{"formula": "CoGa2(101)", "sg": "P4/mmm, no. 123", "xc": "r2SCAN meta-GGA", "work function Φ [eV]": 4.5}
{"formula": "CMn3Si(130)", "sg": "Cmcm, no. 63", "xc": "r2SCAN meta-GGA", "work function Φ [eV]": 4.5}
{"formula": "rock-salt gallium telluride(110)", "sg": "Fm-3m, no. 225", "xc": "r2SCAN+rVV10", "work function Φ [eV]": 4.7}
{"formula": "Rh3Sn7", "sg": "Im-3m", "case": "(111) surface", "xc": "r2SCAN meta-GGA", "work function Φ [eV]": 4.3}
{"formula": "BMoTa(101)", "sg": "Cmcm, no. 63", "xc": "r2SCAN meta-GGA", "work function Φ [eV]": 4.6}
{"formula": "FeGeMn(10-12)", "sg": "P-3m1, no. 164", "xc": "r2SCAN meta-GGA", "work function Φ [eV]": 4.4}
{"formula": "V2Cu3Sb4", "sg": "P63/mmc", "case": "(11-20) surface", "xc": "r2SCAN meta-GGA", "work function Φ [eV]": 4.6}
{"formula": "CoIrV6(312)", "sg": "Pm-3, no. 200", "xc": "r2SCAN meta-GGA", "work function Φ [eV]": 4.0}